amorphous Ga2O3, Ga atom (bonded to 5 O at 1.86 to 2.01 Å), defect-free, melt-quenched sample 5
functional: r²SCAN with semicore states
remark: such values missed their lab check; a learned potential made the glass
⁷¹Ga quadrupolar coupling constant C_Q: 19.4 MHz

gaseous PtMe3(NH2), name: amidotrimethylplatinum
functional: G0W0@ωB97X-D3(BJ)//ωB97X-D3(BJ)
remark: not checked against measurements
binding energy of occupied level 13 counted down from the HOMO, degenerate levels counted once: 15.9 eV
binding energy of occupied level 14 counted down from the HOMO, degenerate levels counted once: 21.4 eV
binding energy of occupied level 15 counted down from the HOMO, degenerate levels counted once: 22.0 eV
binding energy of occupied level 16 counted down from the HOMO, degenerate levels counted once: 22.6 eV
binding energy of occupied level 17 counted down from the HOMO, degenerate levels counted once: 25.2 eV

thermal ALD of MoSi2 on Mo/Si-terminated tetragonal MoSi2(110) from Mo((CH3)3CN)2(N(CH3)2)2, then SiH4, then H2, doses: 10 Pa for 2 s then 100 Pa for 10 s then 100 Pa for 10 s, with 5 s purges
functional: a mean-field microkinetic model on rev-vdW-DF2 (worse than guessing on published processes)
remark: this model missed its lab check; growth from the precursor alone may be false; the model has no sink for the precursor's carbon, so any that stays limits growth; saturation is unsure, as dense layers rebuild the surface; self-limited growth, with solid Si3N4 favoured
net growth per cycle (GPC) of Mo at 400 °C: 0.35 atoms/nm²
net growth per cycle (GPC) of Si at 400 °C: 0.70 atoms/nm²

originally bare (1-102) face of alpha-Al2O3 after uptake of 8.2 HBr molecules per square nanometer, removal of one surface atom as H2O(g), in-plane supercell area: 1.22 nm2
functional: RPBE//r²SCAN+rVV10
remark: not checked against measurements; a rebuilt layer, which a real surface needn't reach; an upper bound
removal energy at the easiest site found, with any ligands taken from the surface: 1.15 eV

the reaction AlHF2* → AlHF* + F* on Al/Ru-terminated RuAl(110)
functional: harmonic transition-state theory on optB88-vdW//rev-vdW-DF2
remark: the same calculation in rev-vdW-DF2 missed its lab check on barriers
log10 of the rate constant of the forward reaction in s⁻¹ at 200 °C: 7.9
log10 of the rate constant of the forward reaction in s⁻¹ at 300 °C: 8.8
log10 of the rate constant of the forward reaction in s⁻¹ at 400 °C: 9.5
log10 of the reverse reaction rate per site in s⁻¹ at unit coverages and 300 °C: 12.6
log10 of the fraction of gas-phase collisions with the surface that lead to reaction at 300 °C: 0.0

Ni (space group Fm-3m, No. 225), I–vacancy complex, FM, I coordinated by 12 Ni, including the vacancy formation energy, relative to I2 gas
functional: r²SCAN on rescaled RPBE geometries
remark: not checked against measurements; this functional tends to overestimate metals' moments
solution energy without ZPE correction: 3.01 eV
ZPE-corrected solution energy (ZPE from RPBE): 3.02 eV

cubic GaP, (Mg_Ga + V_P) complex, charge 0, atom: Ga with 3 P at 2.38 to 2.41 Å, 2.1 Å from the defect
functional: PBEsol ΔSCF on r²SCAN geometries
remark: such values missed their lab check, which had only other elements; one k-point can split like atoms by about 0.3 eV; less sure, as charge may have moved towards the hole
ΔBE(Ga 2p) vs. defect-free bulk: -0.11 eV

decomposition of the PF adsorbate to F and P adatoms on aluminum-terminated NiAl(100)
functional: harmonic transition-state theory on r²SCAN+rVV10//rev-vdW-DF2
remark: the same calculation in rev-vdW-DF2 missed its lab check on barriers; no saddle, as the path falls straight to the products
log10 of the rate constant of the forward reaction in s⁻¹ at 200 °C: 10.0
log10 of the rate constant of the forward reaction in s⁻¹ at 300 °C: 10.5
log10 of the rate constant of the forward reaction in s⁻¹ at 400 °C: 10.7
log10 of the reverse reaction rate per site in s⁻¹ at unit coverages and 300 °C: -7.3